DFT results

an extra Sc atom in fluorosilicate glass (SiOF) with 7% F (charge 0, mean over cells' lowest sites) was studied in DFT (r2SCAN) (remark: the glass is a bond-switching model), where its Bader charge of Sc equals 1.83 e and its M$_{tot}$ equals 1 μ_B.

The Zr$_{Sc}$–Zr$_{Sc}$ center in cubic scandium oxide (space group Ia-3) (0 charge state, on the scandium site with 6 oxygen neighbors between 2.08 and 2.16 Å) was studied in DFT (r2SCAN), where its Bader atomic charge at a single Sc site (distance to defect centre: 4.8 Å) equals 2.07 e and its Bader atomic charge at a single O site (distance to defect centre: 5.1 Å) equals -1.38 e.

Within DFT (r2SCAN), Sc on Ru's site in RuTi (space group Pm-3m) is found to have a Bader charge on Sc of 1.24 e, a magnetic moment on the Sc atom of 0 μ_B, a relaxation volume ΔV$_{rel}$ of 7.7 Å3, a closest Sc-Ti contact of 2.74 Å and a closest Sc-Ru contact of 3.06 Å.

one Sc atom on free-standing single-layer h-BN with a tetravacancy (one N and its three neighbours) having 6 H-terminated rim atoms, one H each (at its final position after adsorption) was studied in r2SCAN+rVV10, where its Bader charge of Sc equals 0.16 e, its Hirshfeld atomic spin moment, Sc equals 0.93 μ_B, its M$_{tot}$ equals 1 μ_B and its shortest scandium–nitrogen distance equals 2.35 Å.

A Sc$_{Ni}$ center in NiAl (nickel monoaluminide) (space group Pm-3m) was studied in DFT (r2SCAN), where its Bader charge on Sc equals 1.27 e, its magnetic moment on the Sc atom equals 0 μ_B, its relaxation volume ΔV$_{rel}$ equals 14.2 Å3, its closest Sc-Al contact equals 2.66 Å and its closest Sc-Ni contact equals 2.81 Å.

Within DFT (r2SCAN), interstitial scandium (Sc$_{i}$) diffusion in Ta$_5$N$_6$ (space group P6$_3$/mcm) is found to have a q$_{Bader}$(Sc) at the transition state of 1.80 e, a transition-state scandium magnetic moment of 0 μ_B, a transition-state relaxation volume of 14.9 Å3 and a nearest scandium-nitrogen distance at the transition state of 1.94 Å.